Simulation summary

Q: What does HSE06 hybrid DFT give for the neutral B(i) defect in ZnPd6Mo (space group P4/mmm) (32-atom cell, from the pure elements) (remark: doubtful: it includes the strain energy of another functional's geometry)?
A: The E_form is 0.05 eV.

Task: estimate the PBEsol+U result for the (001) face of AlVF5 (space group Immm) (7.6 Å film).
Answer: E_vac − E_VBM 7.59 eV

Task: estimate the SevenNet-0 (machine-learned potential) result for Pt substituting for Al in β1-Cu3Al (space group Fm-3m) (1 in 8).
Answer: substitutional energy 0.46 eV

Task: estimate the DFT (PBEsol) result for InCoIrHf (space group F-43m) (remark: without LO-TO splitting).
Answer: highest phonon wavenumber at q = 0 (without LO–TO splitting) 186 cm⁻¹

Task: estimate the HSE06 hybrid DFT result for the (010) face of SnPbSSe (space group P21/m) (8.4 Å film).
Answer: calculated minimum direct band gap 1.940 eV

Q: What does DFT-LDA give for Fe3CoN4 (space group P-43m)?
A: The V/N is 9.0 Å3/atom.

Task: estimate the rVV10 result for Sb substituting for Te (next to 2 Ti and 1 Zr) in ZrTiSe3Te (space group Pm) (1 in 4).
Answer: substitutional energy 1.08 eV

Task: estimate the r2SCAN meta-GGA result for the (010) surface of Tl5F3Br2 (space group C2/m) (4.3 Å film).
Answer: EA 1.61 eV

Q: What does r2SCAN+rVV10 give for a two-dimensional structure of GeTe (space group R-3m) (3 layers)?
A: The EA is 4.02 eV.
As measured, GeTe (R3m) has an electron affinity of 4.2 eV (2e+20 carriers per cm³, from Al-Al2O3-GeTe junction, tunnelling).

Q: What does r2SCAN meta-GGA give for the (10-11) face of Cu2Ir3 (space group R-3m) (6.9 Å film)?
A: The E_vac − E_F is 5.02 eV.

Task: estimate the DFT (PBEsol) result for the (11-20) face of V2CS (space group R-3m) (7.6 Å film).
Answer: E_vac − E_F 4.35 eV

Q: What does r2SCAN+rVV10 give for the (100) face of PbSr4Se5 (space group I4/m) (19.6 Å film)?
A: The EA is 2.21 eV.

Q: What does r2SCAN+rVV10 give for the (010) face of BiAgBaTe3 (space group P21/m) (9.0 Å film)?
A: The E_vac − E_VBM is 4.84 eV.

Q: What does r2SCAN+SOC give for a neutral Al-on-Co antisite in TaCoAl2 (space group P4/mmm) (32-atom cell)?
A: The density of states N(E) averaged over approximately E_F ± 0.4 eV is 0.356 states/eV per atom, the M_tot per cell is 3.52 μB, the largest on-site spin moment is 0.823 μB and the largest absolute orbital contribution to an atom's magnetic moment is 0.023 μB.

Q: What does DFT-LDA give for Ga4In3PAs6 (space group R3m)?
A: The calculated electronic gap between occupied and empty levels is 0.000 eV.

Task: estimate the r2SCAN meta-GGA result for the Si(In) defect in InZn4Ba2Ge3 (space group P-4m2) (1 in 4).
Answer: substitutional energy 0.39 eV

Q: What does HISS give for the (100) surface of Sn5As4P (space group I4/mmm) (8.0 Å film) (remark: doubtful: it includes the strain energy of another functional's geometry)?
A: The E_surf is 0.43 J/m2.

Q: What does DFT (PBEsol) give for the (10-10) face of ZrY2Mg6 (space group P6/mmm) (7.7 Å film)?
A: The density of states N(E) averaged over approximately E_F ± 0.2 eV is 1.243 states/eV per atom.

Task: estimate the HSE06 hybrid DFT result for NiRu3Sc2 (space group R-3m).
Answer: density of states N(E) averaged over approximately E_F ± 0.4 eV 0.442 states/eV per atom

Task: estimate the DFT (PBEsol) result for the (010) face of Sn4RhLa2 (space group Amm2) (11.5 Å film).
Answer: E_vac − E_F 3.72 eV

Q: What does r2SCAN meta-GGA give for the neutral V(Cu) defect in InCu2 (space group Fd-3m) (24-atom cell) (remark: doubtful)?
A: The density of states N(E) averaged over approximately E_F ± 0.4 eV is 0.339 states/eV per atom.

Task: estimate the HLE16 result for the (100) face of Nb2CuO6 (space group P-1) (10.9 Å film) (remark: not the ground state).
Answer: E_vac − E_VBM 8.22 eV

Task: estimate the HSE06 hybrid DFT result for SrO (space group P63/mmc).
Answer: a 4.263 Å, c 5.138 Å, ρ 4.256 g/cm³, average nearest-neighbor distance 2.461 Å and shortest interatomic distance d_min 2.461 Å
As measured, SrO (Fm-3m) has a density of 5.04 g/cm³.

Q: What does DFT (PBEsol) give for the (101) face of ordered Li2S0.5Se0.5 (space group P4/mmm) (6.7 Å film)?
A: The E_vac − E_VBM is 4.60 eV.

Task: estimate the DFT (PBEsol) result for Al2Cu4Ni (space group Cm).
Answer: enthalpy of formation -0.22 eV atom⁻¹

Q: What does r2SCAN meta-GGA give for Cr5S8 (space group C2/m) (remark: not the ground state)?
A: The density of states N(E) averaged over approximately E_F ± 0.4 eV is 0.288 states/eV per atom, the spin polarisation in the vicinity of the Fermi level is 94.55 % and the largest on-site spin moment is 2.960 μB.

Q: What does PBEsol+SOC give for Ni8Sb (space group I4/mmm)?
A: The magnetic moment per atom is 0.20 μB/atom.

Task: estimate the r2SCAN meta-GGA result for La3Sr3Na3OF17 (space group P1).
Answer: largest on-site spin moment 0.904 μB

Task: estimate the r2SCAN meta-GGA result for the (001) face of Sn4Ir4Ca3 (space group I-43m) (8.0 Å film).
Answer: E_surf 1.39 J/m2

Q: What does SevenNet-l3i5 (machine-learned potential) give for Ga2V6CN (space group C2/m)?
A: The enthalpy of formation is -0.58 eV atom⁻¹.

Task: estimate the HSEsol result for the (11-20) face of Ge4S2SeTe (space group R3m) (5.9 Å film).
Answer: EA 4.12 eV

Q: What does rMS-RPBEl give for InY2La (space group I-4m2) (remark: doubtful: it includes the strain energy of another functional's geometry)?
A: The enthalpy of formation is -0.28 eV atom⁻¹.